Calculated properties

vdW-DF-cx run on Sr2MgCu3As4 (space group P-4m2), Ge substituting for As (site 2 of 3), 1 in 16 finished: N(E) within ~0.4 eV of E_F = 0.185 states/eV per atom
GGA-PBEsol run on CoSr2O2Cl2 (space group I4/mmm, no. 139) finished: N(E) within ~0.4 eV of E_F = 0.427 states/eV per atom, electron spin polarization in an energy window around E_F = -80.08 %, largest on-site spin moment = 2.010 μB
r²SCAN run on Sc8CAs3S3 (space group R-3m), P substituting for As, 1 in 6 finished: N(E) within ~0.4 eV of E_F = 0.497 states/eV per atom
TASK run on ScCo2In (space group P4/mmm), neutral In vacancy, 32-atom cell finished: N(E) within ~0.4 eV of E_F = 0.721 states/eV per atom
r²SCAN+D3(BJ) run on Sb8Te3 (space group C2/m, no. 12) finished: N(E) within ~0.4 eV of E_F = 0.159 states/eV per atom
GGA-PBEsol run on ZrHfCSb (space group P63mc, no. 186) finished: N(E) within ~0.4 eV of E_F = 0.439 states/eV per atom
mBEEF run on PtNbHfS6 (space group P3m1, no. 156) finished: N(E) within ~0.4 eV of E_F = 0.231 states/eV per atom
r²SCAN run on L12 Cu3Pt, Fe at the Pt position, 1 in 8 finished: N(E) within ~0.4 eV of E_F = 0.439 states/eV per atom, electron spin polarization in an energy window around E_F = -24.41 %, total spin magnetic moment of the cell = 3.571 μB, largest on-site spin moment = 3.272 μB
vdW-DF-cx run on Al3RuSc2 (space group P63/mmc, no. 194) finished: N(E) within ~0.4 eV of E_F = 0.638 states/eV per atom
GGA-PBEsol run on IrLaCa2Sr (space group P4/mmm, no. 123), neutral Ca on the Sr site, 30-atom cell finished: N(E) within ~0.4 eV of E_F = 0.738 states/eV per atom
SG4 run on InNi8Sc3 (space group R3m, no. 160) finished: N(E) within ~0.4 eV of E_F = 0.842 states/eV per atom
MS1 run on Y4Se3S (space group Pm-3m, no. 221), neutral vacancy on the Se sublattice, 32-atom cell finished: N(E) within ~0.4 eV of E_F = 0.509 states/eV per atom